{"compound": "La4Ag3Cu", "space_group": "P4/mmm", "system": "(110) surface, 13.1 Å film", "method": "PBEsol", "remark": "doubtful", "density of states within about 0.2 eV of the Fermi level [states/eV per atom]": 1.047}
{"compound": "NiCoGe(100)", "space_group": "Pmc2_1", "system": "9.4 Å thick film", "method": "r2SCAN+rVV10", "density of states within about 0.2 eV of the Fermi level [states/eV per atom]": 0.554, "spin polarisation near the Fermi level [%]": -13.34, "largest spin moment on one atom [μB]": 1.748}
{"compound": "RuTa5(110)", "space_group": "P4/mmm", "system": "11.3 Å thick film", "method": "BLYP", "density of states within about 0.2 eV of the Fermi level [states/eV per atom]": 1.001}
{"compound": "V3Ag2S6Te(10-10)", "space_group": "P-62m", "system": "9.4 Å thick film", "method": "HSE06", "density of states within about 0.2 eV of the Fermi level [states/eV per atom]": 0.271}
{"compound": "AlCu2Ba", "system": "slab model of the (11-20) surface, thickness: approx. 13 Å, indexing: ordered cell, substitution: La for outermost Ba", "method": "WC", "density of states within about 0.2 eV of the Fermi level [states/eV per atom]": 0.713}
{"compound": "Zn2Pd6B(111)", "space_group": "Fm-3m", "system": "13.7 Å thick film", "method": "BEEF-vdW", "density of states within about 0.2 eV of the Fermi level [states/eV per atom]": 0.239}
{"compound": "Ag3Pd2Mg3(10-10)", "space_group": "P-62m", "system": "6.3 Å thick film", "method": "PBEsol", "remark": "doubtful", "density of states within about 0.2 eV of the Fermi level [states/eV per atom]": 0.344}
{"compound": "Ga2Pt2ScSr", "space_group": "P-3m1", "method": "PBEsol", "density of states within about 0.2 eV of the Fermi level [states/eV per atom]": 0.571, "shear modulus (Hill average) [GPa]": 30.98, "Young's modulus (Hill average) [GPa]": 83.05, "elastic constant C11 [GPa]": 174.4, "elastic constant C12 [GPa]": 99.60, "elastic constant C13 [GPa]": 47.03}
{"compound": "Al6Au3Sr2(10-10)", "space_group": "P-62m", "system": "13.7 Å thick film", "method": "SG4", "remark": "doubtful", "density of states within about 0.2 eV of the Fermi level [states/eV per atom]": 0.471}
{"compound": "AlZnIr2(110)", "space_group": "Fm-3m", "system": "12.7 Å thick film", "method": "HISS+SOC", "remark": "doubtful", "density of states within about 0.2 eV of the Fermi level [states/eV per atom]": 0.276}
{"compound": "PbAu2Y2", "system": "slab model of the (100) surface, approximately 8 Å thick, with Cd on the outermost Au sites", "method": "r2SCAN", "density of states within about 0.2 eV of the Fermi level [states/eV per atom]": 0.553}
{"compound": "Ga2Pd2PtRh(110)", "space_group": "Pmc2_1", "system": "10.8 Å thick film", "method": "r2SCAN", "density of states within about 0.2 eV of the Fermi level [states/eV per atom]": 0.509}
{"compound": "TiAlV2C4", "space_group": "C2/m", "system": "(010) surface, 4.4 Å film", "method": "LDA", "remark": "doubtful: the cells may differ in a second way, such as a distortion that only some of them made, so their differences needn't come from the stated change", "density of states within about 0.2 eV of the Fermi level [states/eV per atom]": 0.378}
{"compound": "VNi", "space_group": "P4/mmm", "system": "(110) surface, 5.3 Å film", "method": "r2SCAN", "density of states within about 0.2 eV of the Fermi level [states/eV per atom]": 1.040}
{"compound": "RhIr2", "system": "slab model of the (001) surface, approximately 11 Å thick, with Ag on the outermost Rh sites", "method": "PBEsol", "density of states within about 0.2 eV of the Fermi level [states/eV per atom]": 1.293}
{"compound": "In5NiY3", "space_group": "P-62m", "method": "r2SCAN", "density of states within about 0.2 eV of the Fermi level [states/eV per atom]": 0.317}
{"compound": "Ga5Co2Ba(100)", "space_group": "Immm", "system": "10.1 Å thick film", "method": "N12", "density of states within about 0.2 eV of the Fermi level [states/eV per atom]": 0.679}
{"compound": "AlPdZr2(110)", "space_group": "P4/mmm", "system": "6.4 Å thick film", "method": "LDA", "density of states within about 0.2 eV of the Fermi level [states/eV per atom]": 0.860}
{"compound": "ordered Ta0.75Nb0.25P(100)", "space_group": "Imm2", "system": "8.2 Å thick film", "method": "r2SCAN", "density of states within about 0.2 eV of the Fermi level [states/eV per atom]": 0.411}
{"compound": "SnCuPdSc(110)", "space_group": "F-43m", "system": "6.8 Å thick film", "method": "BLYP", "density of states within about 0.2 eV of the Fermi level [states/eV per atom]": 0.722}
{"compound": "Ga2Co3Fe(110)", "space_group": "P4/mmm", "system": "4.0 Å thick film", "method": "r2SCAN", "density of states within about 0.2 eV of the Fermi level [states/eV per atom]": 0.562, "spin polarisation near the Fermi level [%]": -31.22, "largest spin moment on one atom [μB]": 2.995}
{"compound": "CoIr2Ge4", "system": "slab model of the (110) surface, thickness: approx. 10 Å, indexing: ordered cell, substitution: Si for outermost Ge", "method": "optB88-vdW", "density of states within about 0.2 eV of the Fermi level [states/eV per atom]": 0.633}
{"compound": "NiRuSi", "system": "slab model of the (001) surface, thickness: approx. 10 Å, indexing: ordered cell, substitution: Co for outermost Ni", "method": "HSE06", "density of states within about 0.2 eV of the Fermi level [states/eV per atom]": 0.348, "spin polarisation near the Fermi level [%]": -6.51, "largest spin moment on one atom [μB]": 2.002}
{"compound": "NbAu4", "system": "(0001) film, about 12 Å thick ({111} on the underlying cubic axes)", "method": "HSE06", "density of states within about 0.2 eV of the Fermi level [states/eV per atom]": 0.372}